Computed values

PBEsol run on HfNb3Si4 (space group No. 47) finished: near-Fermi-level density of states (DOS, window half-width ≈ 0.2 eV) = 0.481 states/eV per atom
rev-vdW-DF2 run on Ge2Al2Te5 (space group P-3m1), at 2 GPa finished: relative change in volume ΔV/V_0 = -4.488 %
HSE06 run on BaSrZrTiO6 (space group No. 84) finished: theoretical minimum direct band gap = 4.005 eV
PBE run on GeSnI4, sheet, +1.5% biaxial strain in its plane finished: avg. NN distance r_NN = 3.089 Å, vertical distance between the top and bottom atoms = 3.582 Å, minimum first-shell distance around Ge = 3.058 Å, maximum first-shell Ge–neighbour separation r_max = 3.071 Å
LDA run on Cd3Zn2O5 (space group No. 139) (remark: doubtful) finished: near-Fermi-level density of states (DOS, window half-width ≈ 0.2 eV) = 0.039 states/eV per atom
optB88-vdW run on Cs2AgScCl6 (space group No. 225) finished: volume = 28.6 Å³ per atom
PBE+D3(BJ) run on Re3S4Cl (space group P-1), +3% biaxial strain in the (001) plane finished: maximum first-shell Re–neighbour separation r_max = 2.642 Å, strain along the (001) plane normal = -2.552 %
PBEsol run on ScBSb2 (space group No. 38) finished: near-Fermi-level density of states (DOS, window half-width ≈ 0.4 eV) = 0.513 states/eV per atom
PBE run on FeCo2CSn (space group No. 123) finished: near-Fermi-level density of states (DOS, window half-width ≈ 0.2 eV) = 0.681 states/eV per atom, spin polarisation near the Fermi level = 5.32 %, largest atomic spin magnetic moment = 1.305 μ_B
PBE+U run on NaLi2FeO3 (space group P42/mnm) finished: magnetization M = 0.00 Bohr magnetons per atom
PBEsol run on Cu2AuIn (space group No. 216) finished: lowest optical phonon frequency at Γ (imaginary shown as negative) = 102.8 cm^-1
PBE run on NaCsSe (space group No. 129) finished: E_f = -0.79 eV per atom
HSE06 run on Ba3ZrTi2O9 (space group No. 99) finished: theoretical minimum direct band gap = 3.394 eV
PBE+D3(BJ) run on hexagonal La2O3 (space group P-3m1), -2% uniaxial strain along [0001] finished: E(ε) − E(0) = 1.864 meV atom⁻¹, longitudinal stress in uniaxial tension (+) or compression (−) = -1.883 GPa
PBE run on Mn2STe (space group No. 160) finished: volume = 26.5 Å³ per atom
PBEsol run on Hf7V (space group No. 187), -2% equibiaxial strain in (0001) (remark: doubtful) finished: theoretical VBM–CBM gap = 0.00 eV
PBE run on In3BP4 (space group No. 6) finished: density = 4.489 g/cc, avg. NN distance r_NN = 2.283 Å, lattice parameter along the a axis = 6.519 Å, lattice parameter b = 3.926 Å, c-axis lattice parameter = 6.926 Å, conventional unit-cell parameter β = 90.14 degrees
PBE run on SiGe7 (space group No. 25), -0.5% equibiaxial strain in (001) finished: lattice parameter along the a axis = 4.019 Å, lattice parameter b = 13.24 Å, c-axis lattice parameter = 7.001 Å, density = 4.783 g/cc, avg. NN distance r_NN = 2.457 Å, minimum first-shell distance around Si = 2.392 Å
revPBE run on GaAlNAs (space group No. 25) (remark: doubtful: it includes the strain energy of another functional's geometry) finished: E_f = -0.32 eV per atom
HSE06@PBE run on Ga3P2As (space group No. 9), -3% equibiaxial strain in (001), other strain components zero finished: theoretical minimum direct band gap = 2.422 eV
PBEsol run on Zn6Se5Te (space group No. 156) finished: G_H = 27.12 GPa, E_Hill = 70.94 GPa, elastic tensor component C11 = 99.76 GPa, elastic tensor component C12 = 46.27 GPa, elastic tensor component C13 = 35.59 GPa
PBE run on MoGaAs (space group No. 107), +0.8% equibiaxial strain in (110) finished: near-Fermi-level density of states (DOS, window half-width ≈ 0.2 eV) = 0.225 states/eV per atom, average Fermi velocity = 3.581 10⁵ m/s
PBEsol run on KInH2Se2 (space group No. 6) finished: volume = 22.2 Å³ per atom
r2SCAN run on Y2RhZn (space group P4/mmm), +3% biaxial strain in the (001) plane, other dimensions held finished: theoretical VBM–CBM gap = 0.00 eV
LDA+U run on KLaHf2O6 (space group No. 225) finished: effective mass of electrons = 2.61 m₀
PBEsol run on Ta2O5 (space group No. 65), +1% uniaxial strain parallel to [010] (remark: without LO-TO splitting) finished: highest optical phonon frequency at Γ = 826 cm^-1
WC run on WTiSi2 (space group No. 25) finished: near-Fermi-level density of states (DOS, window half-width ≈ 0.2 eV) = 0.411 states/eV per atom, average Fermi velocity = 5.843 10⁵ m/s
r2SCAN+SOC run on W2Se3Te, two-dimensional (2D) nanosheet (remark: doubtful) finished: EA = 3.50 eV
LDA run on BaCuRuAs2 (space group No. 119) finished: near-Fermi-level density of states (DOS, window half-width ≈ 0.4 eV) = 0.750 states/eV per atom
PBEsol run on Nb4AsP3 (space group No. 5), +0.8% equibiaxial strain in (001) finished: E(ε) − E(0) = 2.656 meV atom⁻¹, mean biaxial stress (tension positive) = 3.457 GPa
PBEsol run on YBa2Cu3O7 (space group Pmmm) finished: near-Fermi-level density of states (DOS, window half-width ≈ 0.4 eV) = 0.322 states/eV per atom
r2SCAN run on WTiO4 (space group Cmmm), +1% biaxial strain in the (010) plane (remark: doubtful) finished: E(ε) − E(0) = 4.329 meV atom⁻¹